First-principles data

Si(100)-p(2×2) + 6.8 HCl/nm², adsorbed on the bare buckled-dimer surface, in-plane supercell area: 1.18 nm2 | r2SCAN+rVV10 (remark: a rebuilt layer, which a real surface needn't reach) | mean Bader charge before the modification (surface Si bonded to 1 H of the added atoms) -0.10 e | mean Bader charge after the modification (surface Si bonded to 1 H of the added atoms) 0.74 e
reorganized form of the bare monoclinic ZrO2 (001) facet after HCl adsorption to a coverage of 0.9 nm⁻², in-plane supercell area: 1.07 nm2 | r2SCAN+rVV10 | mean Bader charge before the modification (surface O bonded to 1 H of the added atoms) -1.27 e | mean Bader charge after the modification (surface O bonded to 1 H of the added atoms) -1.29 e | mean length of the intact back bonds to Zr before the modification (surface O bonded to 1 H of the added atoms) 1.993 Å | mean length of the intact back bonds to Zr after the modification (surface O bonded to 1 H of the added atoms) 2.191 Å
NiSi(010) (Pnma, b < a and b < c) with 10.6 N atoms per nm² adsorbed on the clean surface, in-plane supercell area: 1.13 nm2 | r2SCAN+rVV10 (remark: a rebuilt layer, which a real surface needn't reach; the starting surface has a lower form) | mean Bader charge before the modification (surface Ni bonded to 1 N of the added atoms) -0.44 e | mean Bader charge after the modification (surface Ni bonded to 1 N of the added atoms) -0.31 e | mean length of the intact back bonds to Si before the modification (surface Ni bonded to 1 N of the added atoms) 2.342 Å | mean length of the intact back bonds to Si after the modification (surface Ni bonded to 1 N of the added atoms) 2.348 Å
initially bare hexagonal La2O3(0001), after replacing 1.7 O per nm² by 2 Cl each, 1.20 nm² cell | r2SCAN+rVV10 | mean Bader charge before the modification (surface La bonded to 1 Cl of the added atoms) 2.09 e | mean Bader charge after the modification (surface La bonded to 1 Cl of the added atoms) 2.07 e | mean length of the intact back bonds to O before the modification (surface La bonded to 1 Cl of the added atoms) 2.558 Å | mean length of the intact back bonds to O after the modification (surface La bonded to 1 Cl of the added atoms) 2.516 Å
4H-SiC(000-1), with one H on each top C atom, after adsorbing 12.2 O per nm², 0.98 nm² cell | r2SCAN+rVV10 (remark: a rebuilt layer, which a real surface needn't reach; on the hexagonally stacked one of this polytype's two terraces) | mean Bader charge before the modification (surface Si bonded to 1 O of the added atoms) 2.90 e | mean Bader charge after the modification (surface Si bonded to 1 O of the added atoms) 3.05 e | mean length of the intact back bonds to C before the modification (surface Si bonded to 1 O of the added atoms) 1.878 Å | mean length of the intact back bonds to C after the modification (surface Si bonded to 1 O of the added atoms) 1.870 Å